r2SCAN+D4 gives SbSF (No. 9) a net magnetization of 0.00 μB per atom.

PBE0 gives Li₃ScF₆ (No. 165) a computed smallest direct gap of 10.15 eV, a crystallographic density D_x of 2.79 g cm⁻³ and an E_hull (compound itself excluded from the hull) of 9 meV atom⁻¹.

DFT-r2SCAN gives Ag₂OsTaO₆ (No. 14) a formation energy from the elements of -1.50 eV per atom.

DFT-PBE gives Np₃Pd₂As₂Te (No. 166) a computed band gap E_g of 0.00 eV.

DFT-r2SCAN gives RbTlS (No. 194) a computed band gap E_g of 1.96 eV.

r2SCAN+rVV10 gives RbGd₃O₄F₂ (No. 164) a volume of 15.8 Å^3/atom.

DFT-r2SCAN predicts that CsKFe2S4 (Cmc21) has a formation energy from the elements of -1.06 eV per atom.

DFT-PBE predicts that K₂NbVF₆ (No. 87) has a formation energy from the elements of -2.44 eV per atom.

DFT-r2SCAN gives Y4MgS7 (Cm) a formation energy from the elements of -2.26 eV per atom.

r2SCAN+U gives BeAl2VO6 (P-1) a K_0 of 200 GPa.

DFT-r2SCAN predicts that NaBa₂PuO₆ (No. 14) has a volume of 15.7 Å^3/atom.

RPBE against the same mixture gives double perovskite Ba₂YTaO₆ (No. 225) (compare: mixture) an energy above the competing-phase mixture (RPBE) of -26 meV atom⁻¹.